DFT results

Formula, Space group, Case, Theory, Remark, Result
AlNi, Pm-3m, "freestanding (100) thin film (t = 1.29 nm), ordered array of 6.1 oxygen adatoms per nm² on the upper face of 9 atomic layers ending in aluminum on both sides", PBEsol on rescaled r2SCAN geometries, this method missed its lab check on elements' work functions, work function (mean of the top and bottom faces) 4.70 eV
"bare Cu(100) following nitrogen adsorption, 1.0 × 10¹⁴ cm⁻² N added", -, in-plane supercell area: 1.01 nm2, RPBE//r2SCAN+rVV10, r2SCAN+rVV10 missed its lab check on level shifts, work function 4.43 eV; change in work function from the unmodified surface 0.08 eV
fluorine adatom layer on the silicon-terminated (111) surface of TiSi2 in the C54 structure, -, periodic surface cell of 1.36 square nanometres, rev-vdW-DF2, the surface itself rearranges, work function (4.4 per nm²) 5.33 eV; mean Bader charge per adsorbate (4.4 per nm²) -0.86 e; work function (6.6 per nm²) 5.72 eV; mean Bader charge per adsorbate (6.6 per nm²) -0.86 e; work function (8.8 per nm²) 5.86 eV; mean Bader charge per adsorbate (8.8 per nm²) -0.86 e
surface-bound SiH on the mixed Co/Si-terminated (100) plane of CoSi, -, periodic surface cell of 1.17 square nanometres, rev-vdW-DF2, "a forced packing, past saturation", work function (15.4 per nm²) 4.34 eV; mean Bader charge per adsorbate (15.4 per nm²) 0.08 e
HCOO adlayer on the Mo(110) surface, -, periodic surface cell of 1.12 square nanometres, rev-vdW-DF2, -, work function (7.1 per nm²) 3.35 eV; mean Bader charge per adsorbate (7.1 per nm²) -0.66 e; work function (8.0 per nm²) 4.12 eV; mean Bader charge per adsorbate (8.0 per nm²) -0.66 e; work function (10.7 per nm²) 5.68 eV; mean Bader charge per adsorbate (10.7 per nm²) -0.70 e
TiN, Fm-3m, "free-standing 3.06 nm thick (111) film, 25 atomic layers, both faces Ti-terminated", PBEsol on rescaled r2SCAN geometries, this method missed its lab check on elements' work functions, work function 4.59 eV
NbP, I4_1md, "isolated [110] wire in vacuum, 0.78 nm in diameter,, 14-atom Nb7P7 repeat unit", RPBE on rescaled r2SCAN geometries, this method missed its lab check on elements' work functions, work function 3.89 eV
an adlayer of SiF on Co/Si-terminated CoSi2(110), -, 1.21 nm² cell, rev-vdW-DF2, -, work function (7.4 per nm²) 6.28 eV; mean Bader charge per adsorbate (7.4 per nm²) 0.07 e; work function (9.9 per nm²) 6.24 eV; mean Bader charge per adsorbate (9.9 per nm²) 0.16 e; work function (10.7 per nm²) 6.27 eV; mean Bader charge per adsorbate (10.7 per nm²) 0.15 e
"bare Ru(10-10) following oxygen adsorption, 17.4 × 10¹⁴ cm⁻² O added", -, in-plane supercell area: 0.92 nm2, rev-vdW-DF2//r2SCAN+rVV10, "a rebuilt layer, which a real surface needn't reach; r2SCAN+rVV10 missed its lab check on level shifts; r2SCAN+rVV10's magnetism here may be an artefact", work function 6.14 eV; change in work function from the unmodified surface 1.12 eV
Cp overlayer on the mixed Al/Sc-terminated (111) face of Al3Sc, -, periodic surface cell of 2.03 square nanometres, rev-vdW-DF2, -, work function (2.0 per nm²) 3.96 eV; mean Bader charge per adsorbate (2.0 per nm²) -0.61 e; work function (2.5 per nm²) 3.96 eV; mean Bader charge per adsorbate (2.5 per nm²) -0.62 e
an adlayer of cod on Pt(111), -, "1.69 nm² cell, cod: 1,5-cyclooctadiene", rev-vdW-DF2, "a forced packing, past saturation", work function (3.5 per nm²) 4.33 eV; mean Bader charge per adsorbate (3.5 per nm²) -0.01 e; work function (4.1 per nm²) 4.19 eV; mean Bader charge per adsorbate (4.1 per nm²) -0.02 e
pseudomorphic Re/Zr(0001), -, 1 ML film, r2SCAN+rVV10, the slab's magnetism may be an artefact, work function 4.41 eV; shortest distance from the first layer to substrate Zr 2.61 Å; magnitude of the top layer's Hirshfeld spin moment per atom 0.00 μB; top layer's d-band centre relative to the Fermi level 0.05 eV